DFT results

HISS run on ferroelectric orthorhombic HfO2, titanium incorporated on the hafnium sublattice (Ti_Hf), M_tot = 1 μ_B at q = +1, M_tot = 0 μ_B at q = 0 (remark: the same atoms are lower as another defect; such barriers missed their lab check, and real ones can be far lower) finished: classical hole capture barrier at charge 0 from the configuration coordinate diagram = 0.03 eV, Marcus barrier for hole capture in charge state 0 = 0.03 eV